Calculated properties

Formula  Space group  Case  Method  Remark  Result
diamond cubic Si  Fd-3m  In on Si's site, charge 0, spin 1/2, about Cs symmetry, nucleus: In with 4 Si at 2.52 to 2.60 Å, part of the defect, 2.6 Å from the atom with the most spin  PBEsol on HSE06 geometries  the cell is far too small for this state  integrated spin magnetization in the atom's Voronoi volume 0.044 electrons
beta-Si3N4  P63/m  vacancy of N next to interstitial H, charge -3, spin 1/2, on the N site with 3 Si at a mean 1.74 Å, about Cs symmetry, nucleus: Si with 3 N at 1.83 Å and 1 Si at 2.38 Å, 2.38 Å from the atom with the most spin, mean of 2 alike  r²SCAN on HSE06 geometries  -  integrated spin magnetization in the atom's Voronoi volume 0.189 electrons
4H-SiC  P63mc  Cu on Si's site, 4H polytype, charge -2, spin 1/2, on the hexagonal site of Si, about Cs symmetry, nucleus: Cu with 4 C at 2.01 to 2.05 Å, part of the defect and with the most spin  DD-PBE0 on HSE06 geometries  -  integrated spin magnetization in the atom's Voronoi volume 0.402 electrons
monoclinic HfO2  P21/c, no. 14  substitutional indium impurity at the hafnium site (InHf), charge 0, spin 1/2, about C1 symmetry, nucleus: Hf with 7 O at 2.03 to 2.27 Å, 4.68 Å from the atom with the most spin  HSE06  a lower, rearranged state exists  integrated spin magnetization in the atom's Voronoi volume 0.002 electrons; d-orbital spin population in the atom's PAW sphere 0.001 electrons